1. Nb₃Bi (space group Pm3̄n, #223): GGA-PBE volume 19.4 Å³ per atom